First-principles data

monoclinic hafnium oxide, complex of calcium substituting for hafnium and nitrogen substituting for oxygen, charge 0, spin 1/2, on the O site with 3 Hf at a mean 2.08 Å, about C1 symmetry, nucleus: O with 4 Hf at 2.15 to 2.27 Å, 3.6 Å from the atom with the most spin / HSE06 hybrid DFT / isotropic ¹⁷O hyperfine constant A_iso -2.68 MHz / A_dip(¹⁷O) (A∥ = A_iso + 2A_dip) -0.90 MHz / ¹⁷O CQ -0.84 MHz / asymmetry parameter of the electric-field-gradient (EFG) tensor 0.35 / N↑ − N↓ in the atom's Voronoi cell 0.004 electrons / PAW-sphere p spin population of the atom 0.003 electrons
monoclinic zirconia (P2₁/c), complex of gallium substituting for zirconium and nitrogen substituting for oxygen, charge -1, spin 1/2, on the O site with 3 Zr at a mean 2.09 Å, about C1 symmetry, nucleus: O with 3 Zr at 2.04 to 2.17 Å, 2.96 Å from the atom with the most spin / DD-PBE0 on HSE06 geometries (remark: this charge is never the stable one) / isotropic ¹⁷O hyperfine constant A_iso -5.03 MHz / A_dip(¹⁷O) (A∥ = A_iso + 2A_dip) -3.74 MHz / ¹⁷O CQ -0.61 MHz / N↑ − N↓ in the atom's Voronoi cell 0.023 electrons